Calculated properties

r2SCAN meta-GGA run on cubic titanium(IV) carbide in Fm3̄m, F at an interstitial site, minimum-energy configuration, F_C plus kicked-out C, F coordination 6 Ti + 1 C, off-lattice host C finished: vibrational energy ħω of F in the fixed host (lowest of three modes) = 36 meV, vibrational energy ħω of F in the fixed host (middle of three modes) = 36 meV, vibrational energy ħω of F in the fixed host (highest of three modes) = 44 meV
r2SCAN meta-GGA run on tetragonal Ta₄N₃ in I4/mmm, F at an interstitial site, another low-energy configuration, substitutional F on the N sublattice with the ejected N left off-lattice, F with 5 Ta and 4 N neighbors and 0.66 Å from the closest N site of the perfect crystal finished: vibrational energy ħω of F in the fixed host (lowest of three modes) = 31 meV, vibrational energy ħω of F in the fixed host (middle of three modes) = 38 meV, vibrational energy ħω of F in the fixed host (highest of three modes) = 64 meV